Within RPBE-D3//r²SCAN+rVV10, HBr on the As-dimer-terminated GaAs(100)-(2×2) surface with one H on each dimer (associative (non-dissociative) adsorption at 0.78 nm⁻²) (remark: not checked against measurements) is found to have an E_ads (negative for stable adsorption) of -0.36 eV.
Within optB86b-vdW on r²SCAN geometries, La substituting for Al (LaAl) in AlTi2C (P63/mmc) (remark: not checked against measurements) is found to have a dissolution energy of La with elemental bulk La and Al as reference states of 1.84 eV.
Within PBEsol ΔSCF on r²SCAN+rVV10 geometries, an O atom (in C6H15O3Si; bonded to C and Si; one of 3 alike) of reacted Si(OEt)4 (split into C6H15FO3Si (with F from the slab, with no bond to the surface) and C2H5O (on Si)) on 2×1-reconstructed Si(100) slab with both atoms of every dimer singly F-terminated (at a coverage of 0.85/nm²) (remark: not checked against measurements; other products may be lower) is found to have a shift in oxygen 1s binding energy from that of oxygen bonded to carbon and silicon in tetraethoxysilane vapour of 0.03 eV.
Within transition-state theory on PBEsol with r²SCAN+rVV10's prefactor, a P adatom on W(110) (remark: the same calculation in r2SCAN+rVV10 missed its lab check on barriers) is found to have a rate constant k_hop(25 °C) per path, easiest direction of 0.0038 s⁻¹, a rate constant k_hop(100 °C) per path, easiest direction of 4.0 s⁻¹, a rate constant k_hop(250 °C) per path, easiest direction of 11000 s⁻¹ and a rate constant k_hop(400 °C) per path, easiest direction of 910000 s⁻¹.
The band of the bend of OH bonded to two Zn (one mode per cell) at the reacting site before the step O-H* + AlMe3 → O-AlMe2* + CH4 on a-InGaZnO4 with 6.9 surface OH sites per nm² (cell area 1.2 nm²) was studied in r²SCAN+rVV10 (remark: not checked against measurements; one small patch, and a learned potential made the glass), where its absolute IR intensity A per cell (E-field perpendicular to the surface) equals 2.4 km/mol.
Within r²SCAN, C substituting for N (CN) in aluminium nitride (q = +5, off-site relaxation to a geometry resembling C_i + neighboring vacancy) is found to have a C self-force constant along the softest principal axis of 4.0 eV/Å², an intermediate principal value of the onsite force-constant tensor Φ_ii of the carbon atom of 6.8 eV/Å² and an on-site spring constant k_max of carbon in the direction of greatest stiffness of 92.2 eV/Å².
Atomic site-swapping disorder in moly disilicide (I4/mmm) (long-range order parameter S = 0.90 (S = 1 fully ordered, S = 0 fully random), ferromagnetic starting moments) was studied in PBEsol (remark: relaxed without spin), where its density equals 6.25 g cm⁻³ and its volume change relative to the perfect crystal with the same number of lattice sites (uncertainty at least 0.5 percentage points) equals 1.5 %.
GeH4-adsorbed hydroxylated bixbyite In2O3 (111) surface, 3.4 bridging OH groups/nm² (associative (non-dissociative) adsorption at 0.56 nm⁻²) was studied in r²SCAN+rVV10, where its slab deformation energy equals 0.00 eV, its adsorbate contribution to the deformation energy equals 0.00 eV, its interaction energy of adsorbate and substrate frozen in their adsorbed geometries equals -0.41 eV, its E_c^nl contribution to E_ads equals -0.22 eV, its ΔE_ZPE on adsorption equals 0.03 eV and its harmonic wavenumber of the highest-frequency adsorbate mode equals 2165 cm⁻¹.
Within PBEsol, a single adatom of Co on Cu(100) with one quarter of its top-layer sites taken by Pt (remark: the same calculation in r2SCAN+rVV10 missed its lab check on metal adatoms; the added element's arrangement is assumed) is found to have an E_b of the adatom relative to the free atom (negative = bound) of -3.920 eV.
Within HSE06-D3(BJ)//r²SCAN+rVV10, the etch step *GaF2 + HCl(g) → *GaF2-Cl + H (on 1 O) (HCl splitting its H-Cl bond) on fluorinated β-Ga2O3(010) with 2.9 terminal and 8.7 bridging F per nm² (at a site with one Ga that starts bonded to F at 1.75, F at 1.99, O at 1.87, O at 1.87 and O at 2.05 Å, 1.37 nm² cell) (remark: not checked against measurements; the surface is metastable, as it has a lower form) is found to have a pre-reaction adsorption energy (negative = favorable) of -0.62 eV and a ΔE (separated reactants → product) of -0.64 eV.
beryllium telluride (F-43m) (pure shear stress on the (111) plane in the [11-2] direction) was studied in r²SCAN, where its min. phonon freq. (38.5% shear strain, small-supercell q-points, excl. Γ acoustic modes, imaginary if < 0) equals 1.94 THz.
Cu diffusion along the Σ11 symmetric tilt grain boundary of fcc Al with boundary plane (332) and tilt axis [1-10] was studied in r²SCAN (remark: this method missed its lab check), where its energy of Cu in the substitutional position above its ground-state configuration there equals 0.21 eV, its energy of the Cu_Al–v_Al pair above the most favourable Cu configuration there equals 0.51 eV and its E(Cu interstitial or interstitialcy) − E(most stable Cu state there) equals 0.00 eV.
CH3N(C)CH2C(CH3)O adsorbed on Ni(111) was studied in rev-vdW-DF2, where its Bader net charge Q_ads equals -0.68 e, its adsorbate-induced work function change, one adsorbate per 0.85 nm² equals -1.36 eV and its highest adsorbate normal-mode frequency (harmonic approximation) equals 3043 cm⁻¹.
Within LC-ωPBE-D3(BJ)/SMD//B3LYP-D4, Sc–O bond cleavage in ScCl2(H2O)-OSc(OH)2(H2O) (a cluster model of Sc2O3) by HF together with H3O⁺ in aqueous solution (via initial addition of the incoming ligand to the metal, 1 M etchant as a preformed complex, 3 added explicit waters) (remark: this method missed its lab check; includes the metal's uptake of water; the metal may hold too few waters; forms with a further bridge, which can be much lower, were left out) is found to have a Gibbs energy change ΔG for forming the prereaction complex from the separated reactants at 25 °C of -171.6 kJ/mol, a first transition-state free energy referenced to the reactants at infinite separation (scandium–fluorine bond formation, 25 °C) of -138.2 kJ/mol, a Gibbs free energy change from the separated reactants to the bond-intact intermediate bearing a new non-water ligand on the metal center at 25 °C of -190.8 kJ/mol, a G(TS2) − G(separated reactants) for the Sc–O bond-breaking step at 25 °C of -146.0 kJ/mol and a relative free energy of the product complex (PC) at 25 °C, with the sum of the isolated reactants set to zero of -182.8 kJ/mol.
Interstitial He in rutile GeO2 (P42/mnm) (in the lowest form on its migration path) was studied in r²SCAN (remark: not checked against measurements), where its relaxation volume in charge state 0 equals 3.9 Å3.
Within rev-vdW-DF2, the reaction W(CH3)* → W* + CH3* on Si-terminated tetragonal WSi2(112) precovered with 14.5 Si per nm² (surface cell area 1.24 nm²) (remark: this method missed its lab check on clean surfaces' barriers; an adsorbed state may be short-lived; the surface itself rearranges; the search may have missed a lower arrangement of the layer) is found to have an activation barrier for the back reaction starting from separately adsorbed products of 1.68 eV.